Computed values

We ran DFT (PBEsol) on Y4SeS3Te2 (space group C2) and found that its heat of formation is -1.86 eV atom⁻¹. When BaSrBiF (space group #129) is calculated with DFT (PBEsol), the heat of formation is -1.92 eV atom⁻¹. We ran MACE-MPA-0 (machine-learned potential) on Na4IrO4 (space group #12) and found that its heat of formation is -1.34 eV atom⁻¹. We ran MACE-MPA-0 (machine-learned potential) on TiNbAl (space group #194) and found that its heat of formation is -0.32 eV atom⁻¹. When Sc3Sb2Se (space group #164) is calculated with hybrid DFT (HSE06) (remark: doubtful: it includes the strain energy of another functional's geometry), the heat of formation is -1.34 eV atom⁻¹. When Rb4HClBr2 (space group #10) is calculated with PBEsol+D3(BJ) (remark: doubtful: it includes the strain energy of another functional's geometry), the heat of formation is -1.56 eV atom⁻¹. When PdNi2Ga (space group #123) is calculated with DFT (r2SCAN), the heat of formation is -0.30 eV atom⁻¹. We ran DFT (PBEsol) on HfIrRhSn (space group #119) and found that its heat of formation is -0.73 eV atom⁻¹. When ReNi5 (space group #189) is calculated with RPA@r2SCAN, the heat of formation is 0.02 eV atom⁻¹. When ordered TaTiGe0.5Si0.5 (space group #99) is calculated with mBEEF, the heat of formation is -0.46 eV atom⁻¹. When ScRhZn2Cd2 (space group #44) is calculated with AM05, the heat of formation is -0.24 eV atom⁻¹. We ran PET-OMAD-S (machine-learned potential) on YSbS3 (space group P21/m) and found that its heat of formation is -1.21 eV atom⁻¹.